Al6C3N2 (R-3m) | r²SCAN+rVV10 | calculated energy band gap 1.9 eV
BaO₅PdPr₂ (P4/mbm, No. 127) | r²SCAN (remark: 4f levels left out) | calculated energy band gap 2.7 eV
Ca₂LuO₆Ru (P2₁/c, No. 14) | HSE | calculated energy band gap 2.5 eV
Ca4Ta2O9 (P-3c1) | r²SCANh | calculated energy band gap 6.0 eV
Cd₂InNaS₄ (Pmn2₁, No. 31) | HSE | calculated energy band gap 2.6 eV
Mg₄SeTe₃ (Pmn2₁, No. 31) | an optimally tuned hybrid with spin-orbit coupling | calculated energy band gap 3.9 eV
calcium dihydrogen phosphate (P-1, No. 2) | HSE | calculated energy band gap 7.8 eV
NaS₂Sm (R-3m, No. 166) | r²SCAN (remark: 4f levels left out) | calculated energy band gap 2.6 eV
HgTe2O2F10 (C2/c) | HSE | calculated energy band gap 4.3 eV
HgSe₃Zn₂ (Imm2, No. 44) | HSE | calculated energy band gap 1.3 eV
SrPt(BO3)2 (R-3) | HSE | calculated energy band gap 4.0 eV
AsBO₃Sr₃ (P6₃/mmc, No. 194) | HSE | calculated energy band gap 2.8 eV
Br₄Cl₂SeTl₂ (I4/mmm, No. 139) | HSEsol | calculated energy band gap 2.5 eV
Ba₂BiInS₅ (Cmc2₁, No. 36) | DD-r²SCANH with spin-orbit coupling | calculated energy band gap 2.4 eV; vs measured: band gap 1.55 eV
Ca₂HoMoO₆ (P2₁/c, No. 14) | HSE (remark: 4f levels left out) | calculated energy band gap 1.4 eV
BiCl₆Er (C2, No. 5) | HSE (remark: 4f levels left out) | calculated energy band gap 5.0 eV
Cu₂SiTe₃ (Cc, No. 9) | HSE | calculated energy band gap 0.9 eV
Ga₄Ta₂Y (I4/mmm, No. 139) | r²SCAN | calculated energy band gap 0.0 eV
CaSiO3 (R-3m) | HSE | calculated energy band gap 7.0 eV
WMo2O6 (P21/c) | HSE | calculated energy band gap 0.0 eV
LaY2Mg2 (Cmcm) | r²SCAN | calculated energy band gap 0.0 eV
AgCdGaTe₃ (I-42d, No. 122) | r²SCAN | calculated energy band gap 0.7 eV
AsPd (P-3m1, No. 164) | r²SCAN | calculated energy band gap 0.0 eV
As₄BeCdPb₂ (I-42m, No. 121) | r²SCAN+rVV10 | calculated energy band gap 0.0 eV
ZrTe4 (P21/m) | HSE | calculated energy band gap 0.7 eV
HfSnO4 (P2/c) | HSE06 with spin-orbit coupling | calculated energy band gap 5.2 eV
Cd₂CuGaS₄ (I-42m, No. 121) | HSE | calculated energy band gap 1.9 eV
C₂GaTi₃ MAX phase | r²SCAN | calculated energy band gap 0.0 eV
PbTeY₂ (I4₁/amd, No. 141) | HSE | calculated energy band gap 0.0 eV
aluminium tetraoxycarbide (Cmc2₁, No. 36) | an optimally tuned hybrid | calculated energy band gap 6.5 eV
F₄HgMg (P2₁/c, No. 14) | DD-r²SCANH with spin-orbit coupling | calculated energy band gap 6.6 eV
RbTaO3 (R3m) | HSE | calculated energy band gap 3.8 eV